First-principles data

PBE gives substitutional Ni on the Ir site in A15 Ti₃Ir (1 out of 8) a near-Fermi-level density of states (DOS, window half-width ≈ 0.4 eV) of 1.328 states/eV per atom.
PBEsol gives In1 N2 Sc1 (#156) a calculated largest E_g near the Fermi energy of 1.129 eV and a calculated electronic gap between occupied and empty levels of 1.129 eV.
PBEsol predicts that BaSrTiSnO6 (Pmmm) has a density of 6.249 g/cm^3, a mean nearest-neighbour (NN) spacing of 2.145 Å, a cell parameter a of 4.026 Å, a lattice parameter b of 5.661 Å, a lattice parameter c of 5.684 Å and an avg. distance from Ba to its 12 NNs of 2.856 Å.
HSE06@PBE predicts that a (010)-oriented O4 Si1 Sn1 surface (#65) (9.8 Å thick film) has an ionization energy of 8.33 eV.